DFT results

pair of neutral Ga and Os atoms in vacuum, lowest electronic state found, relative to the separate atoms; scalar-relativistic LDA (remark: not checked against measurements); pair interaction energy at an interatomic distance of 0.35 Å 8149.7 eV; pair interaction energy at an interatomic distance of 0.4 Å 5529.3 eV; pair interaction energy at an interatomic distance of 0.45 Å 3884.8 eV; pair interaction energy at an interatomic distance of 0.5 Å 2790.7 eV; pair interaction energy at an interatomic distance of 0.6 Å 1464.7 eV; pair interaction energy at an interatomic distance of 0.7 Å 797.6 eV
MoCp2Cl2 adsorbed on Mo(110); rev-vdW-DF2 (remark: this method missed its lab check on binding energies; some starts fell apart, so it may be short-lived); free energy of adsorption with harmonic vibrational contributions at 200 °C and 10 Pa -2.09 eV; free energy of adsorption with harmonic vibrational contributions at 300 °C and 10 Pa -1.80 eV; free energy of adsorption with harmonic vibrational contributions at 400 °C and 10 Pa -1.52 eV
CH3CO adsorbed on the Al/Co-terminated CoAl(110) surface; optB88-vdW//rev-vdW-DF2 (remark: the same calculation in rev-vdW-DF2 missed its lab check); E_f [CH4(g)/H2O(g)/H2(g) reference] 1.14 eV
bare Si(100), with buckled dimers (p(2×2)), N atom (bonded to 2 C and Ti; one of 2 alike) of intact adsorbed Ti(NMe2)4, coverage 0.85 per nm²; PBEsol ΔSCF on r2SCAN+rVV10 geometries (remark: its lab check passed, but had no case like this; partly dissociated, with a bond stretched by over 18%); N 1s core-electron binding energy (CEBE) from the adsorbate-free substrate's vacuum level on a scale anchored to one measured line 403.20 eV